Crystal & Space group & Theory & Result \\
\hline
silver titanium sulfide Ag₂TiS₃ & No. 157 & DFT (r2SCAN) & optical dielectric constant calculated with r2SCAN 13.24 \\
Ag2MgSiTe4 & I-42m & DFT (r2SCAN) & G-modulus 14 GPa; Young's modulus 38 GPa \\